DFT results

Ti on Hf's site near the interface of monoclinic HfO2(001) on amorphous SiO2, interface 2 + 0.8 Å into m-HfO2, 7 oxygen neighbours; DFT-HSE06 (remark: one site in one model); M_tot (spin) for charge state -2 0.00 μ_B; d_min of the Ti atom (bond to O, q = -2) 1.873 angstrom; atomic charge of Ti in the intrinsic atomic orbital basis, charge state -2 1.14 e
substitutional N on an O site near the amorphous HfO2/amorphous InGa3Zn2O8 interface, interface 1, depth 0.1 Å into a-InGa3Zn2O8, CN(Hf) = 2, CN(In) = 1; DFT-HSE06 (remark: one site in one model); M_tot (spin) for charge state -1 0.00 μ_B; d_min of the N atom (bond to Zn, q = -1) 1.917 angstrom; atomic charge of N in the intrinsic atomic orbital basis, charge state -1 -1.14 e
interstitial H near the interface of amorphous Al2O3 on ZnO(11-20), amorphous Al2O3 layer, 2.7 Å away from interface 1, bonded to 1 oxygen when the charge is +1 and to 2 aluminum when it is -1; DFT-HSE06 (remark: one site in one model); M_tot (spin) for charge state 0 1 μ_B; d_min of the H atom (bond to Al, q = 0) 1.629 angstrom; atomic charge of H in the intrinsic atomic orbital basis, charge state 0 -0.25 e; largest atomic Hirshfeld spin population, on O, charge state 0 0.72 μ_B
Y interstitial in a-AlN, q = +1, mean over supercells; DFT-r2SCAN (remark: a learned potential made the glass); net spin moment at the migration saddle point 0.0 μ_B; nearest-neighbor distance of Y at the transition state of migration 2.15 angstrom; E_strain(TS) of the amorphous host, migration 9.80 eV
interstitial H near the interfaces of the HfO2/SiO2 stack on Si(001), 2.8 Å into a-SiO2 from interface 3, where SiO2 meets HfO2 (second interface), +1 charge: 1 O neighbour(s), -1 charge: 1 Si neighbour(s); DFT-HSE06 (remark: one site in one model); M_tot (spin) for charge state +1 0.00 μ_B; d_min of the H atom (bond to O, q = +1) 0.976 angstrom; atomic charge of H in the intrinsic atomic orbital basis, charge state +1 0.40 e
O vacancy with 2 N in place of 2 O beside it near the interface of amorphous HfO2 on monolayer MoS2, 1.1 Å deep in a-HfO2, measured from interface 1; HSE06+D3(BJ) (remark: one site in one model; involves a charge at which two N have bonded as N2 or its anion; the defect moves or rebonds away from this site); M_tot (spin) for charge state +5 1 μ_B; largest atomic Hirshfeld spin population, on N, charge state +5 0.49 μ_B
one boron atom on suspended monolayer 1H-WS2 with a single top-side sulfur vacancy, binding site reached on arrival from beneath; RPBE-D3(0) on r2SCAN+rVV10 geometries (remark: bonds of the sheet break open); total m_spin 1 μ_B
one P atom on a free-standing trigonal-prismatic (1H) WS2 monolayer with one missing S in each face at the closest possible spacing, as landed; RPBE-D3(0) on r2SCAN+rVV10 geometries; total m_spin 1 μ_B
Hf on Si's site near the interface of SiO2 on the polar faces of 4H-SiC, 2.5 Å into the amorphous SiO2 from interface 2, the C face, (000-1), of 4H-SiC against SiO2, at a site bonded to 1 C + 3 O; DFT-HSE06 (remark: one site in one model; its rebonding leaves an atom further out short of a bond); M_tot (spin) for charge state +1 1 μ_B; d_min of the Hf atom (bond to O, q = +1) 1.896 angstrom; atomic charge of Hf in the intrinsic atomic orbital basis, charge state +1 1.68 e; largest atomic Hirshfeld spin population, on C, charge state +1 0.58 μ_B
N dangling bond (backed by two Si) with added H near the interface of SiO2 on Si3N4 (model 2), 2.9 Å deep in a-Si3N4, measured from interface 2; DFT-HSE06 (remark: one site in one model); M_tot (spin) for charge state 0 0.00 μ_B
vacant O site with 2 N occupying 2 adjacent O sites, near the amorphous HfO2/amorphous In3GaZn2O8 interface, 0.5 Å deep in a-In3GaZn2O8, measured from interface 1; DFT-HSE06 (remark: one site in one model; involves a charge at which two N have bonded as N2 or its anion; the defect moves or rebonds away from this site); M_tot (spin) for charge state +6 0.00 μ_B
an O vacancy with added H near the interface of SiO2 on Si(001), 1.1 Å into the amorphous SiO2 from interface 1; DFT-HSE06 (remark: one site in one model; the passivant doesn't stay bonded at the defect); M_tot (spin) for charge state +3 0.00 μ_B; d_min of the H atom (bond to O, q = +3) 0.979 angstrom; atomic charge of H in the intrinsic atomic orbital basis, charge state +3 0.42 e
Ru interstitial in a-Zn2SiO4, charge state +3, averaged over the lowest-energy site in each cell; DFT-r2SCAN (remark: a learned potential made the glass); N↑ − N↓ 2 μ_B
As dangling bond (backed by one As, one Ga and one In) with added NH2 near the interface of Al2O3 on As-terminated In0.5Ga0.5As(001), 1.3 Å inside In0.5Ga0.5As from interface 2, where its bottom As-terminated (001) surface meets Al2O3; DFT-HSE06 (remark: one site in one model; the passivant also bonds to other atoms; the defect moves or rebonds away from this site; its depth differs with its charge); M_tot (spin) for charge state -2 0.00 μ_B
Si_2O≡Si• dangling bond with added SH, near the HfO2/Si(001) interface, 0.6 Å into the silicon from its lower (001) interface with HfO2 (interface 2); DFT-HSE06 (remark: one site in one model; the passivant also bonds to other atoms); M_tot (spin) for charge state 0 0.00 μ_B
substitutional C at the O site with added H near the interface between amorphous Al2O3 and bixbyite In2O3(001), 2.5 Å from interface 1, on the bixbyite In2O3 side; DFT-HSE06 (remark: one site in one model); M_tot (spin) for charge state -1 0.00 μ_B